{"formula": "NbTiN2", "sg": "P-6m2, hexagonal", "xc": "rSCAN", "E_f [eV/atom]": -1.63}